Computed values

Compound, System, Theory, Remark, "E_B(N 1s) (E_F = 0, calibrated to one experimental line) [eV]"
clean Cu(111), "N atom (bonded to 2 C and Zr; N-C 1.44 to 1.45 Å, N-Zr 2.05 Å) of intact adsorbed Zr(NMe2)4, coverage 0.67 per nm²", r²SCAN ΔSCF on r²SCAN+rVV10 geometries, "its lab check passed, but had no case like this", 397.92